Computed values

| crystal | case | functional | distance from P to B (the 4 nearest B) [Å] | stretching force constant between P and B (the 4 nearest B) [eV/Å²] |
|---|---|---|---|---|
| zinc-blende boron monoarsenide | P_As defect, neutral charge state | PBEsol | 1.99 | 8.2 |